PtZrSn2S4Se4, 2D form, +3% in-plane uniaxial strain perpendicular to the shortest lattice vector by PBE0@PBE => IP 6.71 eV
Sb2S3, sheet by r²SCAN+D4 => IP 5.95 eV
Ge2SbScSe5, 2D form, biaxially strained in plane by -1% by PBEsol (remark: doubtful) => IP 4.70 eV
SnCaO2, 2D form by LDA => IP 4.08 eV
Ge2SSe3, 2D form, fixed Hf2SSe3 cell by PBE => IP 6.08 eV
SnTiF8, 2D form, biaxially strained in plane by -2% by optB86b-vdW => IP 10.85 eV
molybdenum diselenide (MoSe2), 2D form, fixed MoS2 cell by PBEsol => IP 5.20 eV
ScBiSeTe2, 2D form, uniaxial ε = +1.2% along the shortest lattice translation by PBEsol => IP 5.41 eV